gas-phase reaction Ir(allyl)(C2H4)2 + NH3 → Ir(NH2)(C2H4)2 + propene by CCSD(T)//PBE0-D3(BJ) (remark: not checked against measurements) => heat of reaction at 298 K (ΔH, negative if exothermic) 110.1 kJ/mol
gas-phase reaction Al(Me-amd)(C2H5)2 → AlH(Me-amd)(C2H5) + C2H4, Me-amd: N,N'-dimethylacetamidinate by ωB97M(2)//PBE0-D3(BJ) (remark: the same calculation in ωB97M-V missed its lab check) => ΔH_rxn at 298 K 120.6 kJ/mol
gas-phase addition of SiH4 to MoO2Cl2 to form MoH(O)(SiH3O)Cl2 by PBE0-D3(BJ)//ωB97X-D3(BJ) (remark: not checked against measurements) => heat of reaction ΔH at 298 K -35.9 kJ/mol
gas-phase reaction SiCl3OCH3 → SiCl3O + CH3 by ωB97M-V//PBE0-D3(BJ) (remark: not checked against measurements) => ΔH_rxn at 298 K 413.0 kJ/mol
homogeneous gas reaction in which Nb(CH3O)5 and Al(CH3)3 swap ligands to yield Nb(CH3O)4(CH3) and Al(CH3O)(CH3)2 by PW6B95-D3(BJ)//ωB97X-D3(BJ) (remark: not checked against measurements) => heat of reaction ΔH at 298 K -7.9 kJ/mol
gas-phase reaction BiH2(NEt2) → BiH + HNEt2 by ωB97M(2)//PBE0-D3(BJ) (remark: not checked against measurements; spin-orbit coupling is treated only roughly) => heat of reaction at 298 K (ΔH, negative if exothermic) -23.4 kJ/mol
insertion channel of the gas-phase SiCl2 + Zn(CH3)2 reaction leading to Zn(SiCl2CH3)(CH3) by PBE0-D3(BJ)//ωB97X-D3(BJ) => heat of reaction ΔH at 298 K -199.2 kJ/mol
gas-phase reaction W(CH3)6 → W(CH3)5 + CH3 by RPBE//PBE0-D3(BJ) => ΔH_rxn at 298 K 114.2 kJ/mol
gas-phase abstraction pathway from MoCl5 + SiCl3 to MoCl4 + SiCl4 by CCSD(T)//ωB97X-D3(BJ) (remark: the same calculation in ωB97M-V missed its lab check on transition metals' reaction enthalpies) => heat of reaction ΔH at 298 K -280.3 kJ/mol
gas-phase reaction SeCl2 + H2O → SeCl(OH) + HCl by r2SCAN-D4//PBE0-D3(BJ) (remark: not checked against measurements) => heat of reaction at 298 K (ΔH, negative if exothermic) 33.4 kJ/mol
oxidative addition reaction [Ir(acac)] + H2O → [IrH(acac)(OH)] in the gas phase, acac: acetylacetonate by r2SCAN-D4//ωB97X-D3(BJ) (remark: the same calculation in ωB97M-V missed its lab check on transition metals' reaction enthalpies) => heat of reaction ΔH at 298 K -190.7 kJ/mol
gas-phase reaction As(vinyl)3 → AsH(vinyl)2 + C2H2 by PBE0-D3(BJ) (remark: not checked against measurements) => heat of reaction at 298 K (ΔH, negative if exothermic) 178.4 kJ/mol, ΔrS(298 K, 1 bar) 146 J/(mol K)